First-principles data

formula  case  theory  remark  Fermi level above the amorphous In2O3 VBM at which charge states 0 and -1 have equal formation energy [eV]  Fermi level above the amorphous In2O3 VBM at which charge states 0 and -2 have equal formation energy [eV]
O vacancy with Mg in place of Hf beside it near the interface of amorphous HfO2 on amorphous In2O3  0.6 Å deep in a-In2O3, measured from interface 1  TASK  one site in one model; one charge is only metastable; the glass itself may hold the carrier; a nearby site is lower; a lower state of another sort isn't counted; the same calculation in HSE06 missed its lab check  2.50  2.06